DFT results

Formula & Case & Theory & Remark & Energy relative to the average of the two neighboring charge states (positive if this form is never stable) [eV] \\
\hline
amorphous InGaZnO4 of low density (4.75 g/cm³) & O vacancy (charge +1; the missing O was bonded to 1 In, 2 Ga and 1 Zn; nearest metals Ga at 1.9 Å, Ga at 2.1 Å, In at 2.3 Å, Zn at 2.5 Å and Ga at 2.9 Å) & HSE06 hybrid DFT & not checked against measurements; a learned potential made the glass & 0.68 \\